First-principles data

| Crystal | Symmetry | System | Functional | Remark | Result |
|---|---|---|---|---|---|
| Fe2Mg | #227 | - | LDA | - | DOS within ~0.4 eV of E_F 1.017 states/eV per atom; electron spin polarization in an energy window around E_F -17.18 %; largest atomic spin magnetic moment 1.538 μ_B |
| Rb4PtAs2 | R-3m | - | TM | - | DOS within ~0.4 eV of E_F 0.685 states/eV per atom |
| TiSc2B6 | #162 | substitutional hafnium on the scandium site, sublattice concentration 1/12 | PBEsol | - | DOS within ~0.4 eV of E_F 0.254 states/eV per atom |
| CoMg13 | #12 | neutral magnesium vacancy defect (site 1 of 5), 28 atoms per supercell | r2SCAN-L | - | DOS within ~0.4 eV of E_F 0.451 states/eV per atom |
| Bi2AuY | #123 | neutral gold vacancy defect, 32 atoms per supercell | r2SCAN | - | DOS within ~0.4 eV of E_F 0.452 states/eV per atom |
| Al2ZnLaSi | #107 | neutral lanthanum-on-aluminum antisite, 25 atoms per supercell | M06-SX | - | DOS within ~0.4 eV of E_F 0.321 states/eV per atom |
| Y2HfRh2 | P4/mbm | - | r2SCAN | - | DOS within ~0.4 eV of E_F 0.736 states/eV per atom |
| AuMn3N | #221 | substitutional arsenic on the nitrogen site, sublattice concentration 1/8 | mTASK | not the ground state | DOS within ~0.4 eV of E_F 0.318 states/eV per atom; electron spin polarization in an energy window around E_F -19.78 %; net spin magnetisation per cell 92.95 μ_B; largest atomic spin magnetic moment 4.028 μ_B |
| Ta11Nb | C2/m | - | PBEsol | - | DOS within ~0.4 eV of E_F 1.307 states/eV per atom |
| CoHf3 | #63 | neutral cobalt vacancy defect, 24 atoms per supercell | SOGGA | - | DOS within ~0.4 eV of E_F 1.227 states/eV per atom |
| ordered Ta0.8125Nb0.1875 | #38 | neutral tantalum vacancy defect (site 2 of 7), 32 atoms per supercell | HISS | doubtful | DOS within ~0.4 eV of E_F 0.927 states/eV per atom |
| Ca2Zn3Ga4Sn | C222 | Cd substituting for Zn (8-fold site), 1 in 9 | HISS | - | DOS within ~0.4 eV of E_F 0.180 states/eV per atom |